First-principles data

compound; symmetry; case; theory; remark; result
orthorhombic Te₂SeO₇; Pmn2₁; nanosheet, 1 layer; HSE06+D3(BJ); -; electron effective mass 1.38 m₀
HfSnS2; R-3m; -; PET-MAD-S 1.6 (machine-learned potential); -; enthalpy of formation -1.25 eV per atom
tetragonal Ru₂Co₂Cu₄Al₇Cd; I4mm; close pair; DFT (PBEsol); doubtful: the reference from which the result counts may be unsound; pair binding energy (negative = bound) -1.073 eV
La4Ti2Zn2BiAs3O4; Fmm2; -; SevenNet-l3i5 (machine-learned potential); -; volume per atom 20.5 Å³ per atom
monoclinic Cu₂HgSiSSe₃; Cm; (010) surface plane, 8.0 Å film; MS-PBEl; doubtful: it includes the strain energy of another functional's geometry; surface energy per unit area 0.26 J/m^2
pyrochlore lutetium stannate; -; -; DFT (r2SCAN); -; "photon energy at which the absorption coefficient reaches 10 μm⁻¹ 5.102 eV; reflectance at 589 nm 11.69 %; refractive index n (λ = 589 nm) 2.039; optical extinction coefficient at a wavelength of 589 nm 0.000; refractive index n (λ = 193 nm) 2.594; optical extinction coefficient at a wavelength of 193 nm 0.355"
CdI2-type silicon(IV) sulfide; -; manganese incorporated on the silicon sublattice (Mn_Si), 1 in 9; DD-RSH-CAM; -; "calculated largest eigenvalue gap in the neighborhood of the Fermi level 1.687 eV; calculated occupied-unoccupied gap 1.687 eV; cell spin magnetic moment 3 μB; largest local spin magnetic moment μ_spin 3.923 μB"
Ba2AuP; Fm-3m; -; PET-MAD-S 1.6+D3(BJ) (machine-learned potential); -; volume per atom 29.9 Å³ per atom
monoclinic CuI₂Br; P2₁/m; (001) surface plane, 10.3 Å film; r²SCAN+D3(BJ)-ATM; -; workfunction 5.51 eV
monoclinic Sc₃Au₂Ga₄; C2/m; germanium incorporated on the gallium sublattice (Ge_Ga) (next to 1 Au and 2 Ga), 1 in 16; DFT (r2SCAN); -; "unit-cell parameter a 10.04 Å; cell length b 4.404 Å; lattice constant c 8.151 Å; average bond length at the dopant site (3 nearest neighbors) 2.569 Å; ΔV_atom/V_atom 0.144 %"
Lu2Te3; R-3; (11-20) surface, 3.7 Å film; optB88-vdW; doubtful: it includes the strain energy of another functional's geometry; surface energy per unit area 0.74 J/m^2
MgYAl; P-62m; (10-10) surface, 19.0 Å film; r²SCAN+SOC; -; workfunction 3.29 eV